1. Ti<sub>3</sub>WC<sub>3</sub>N [No. 160]: HSE06 calculated bandgap 0.0 eV